{"formula": "amorphous In-Ga-Zn oxide (In:Ga:Zn = 1:3:2)", "case": "Zn atom (bonded to 5 O; 3.46 Å from the defect) at an O vacancy (charge 0; the missing O was bonded to 2 Ga and 1 Zn; nearest metals Ga at 1.5 Å, Ga at 1.5 Å, Zn at 2.0 Å, Ga at 2.9 Å and Zn at 3.5 Å)", "xc": "DFT (r2SCAN)", "remark": "not checked against measurements; a learned potential made the glass; with the core hole its sign may differ", "Zn 1s XPS binding energy shift (initial-state approximation) referenced to the mean of all Zn sites in the defect-free film [eV]": 0.12, "initial-state Zn 1s core-level shift (CLS) from the same atom's binding energy in the pristine structure [eV]": -0.03}